Calculated properties

When the gas-phase dissociative electron attachment e⁻ + PH2(OMe) → PH(OMe) + H⁻ is calculated with r2SCAN-D4//ωB97X-D3(BJ) (remark: not checked against measurements), the thermochemical onset at 0 K is 2.47 eV.
We ran r2SCAN+rVV10 on Hf(NEtMe)4 adsorbed on hydroxylated monoclinic HfO2(-111), with 2.3 terminal OH and 2.3 bridging OH per nm² (coverage 0.76 per nm², intact) and found that its total Bader charge summed over the adsorbate atoms, net of nuclear charge is 0.10 e and its vacuum energy level shift on adsorption is -0.59 eV.
When H out-diffusion at the Cu(100) surface (1.7 × 10¹⁴ H atoms/cm², migration from the most favorable site 2.15–4.3 Å deep to the most favorable one no deeper than 2.15 Å) is calculated with BEEF-vdW on rescaled rev-vdW-DF2 geometries, the Ea (overall, without ZPE) is 0.37 eV.
When a P dopant on a Si site (P_Si) in HfSiO4 in I41/amd (spin state with total moment 1 μB for defect charge 0 and 0 μB for defect charge -1) is calculated with HSE06 (remark: one charge is never the lowest (negative U); it has rearranged away from the named sites; one vibration describes it poorly; such values missed their lab check), the Huang–Rhys S of the final charge state 0 after a vertical transition at the geometry of charge state -1 is 45, the 1D effective phonon energy ħΩ, charge 0, 0/-1 CCD is 66 meV, the Huang–Rhys S of the final charge state -1 after a vertical transition at the geometry of charge state 0 is 44, the 1D effective phonon energy ħΩ, charge -1, 0/-1 CCD is 50 meV and the PL FWHM (0 K, hole capture, initial charge -1) is 0.55 eV.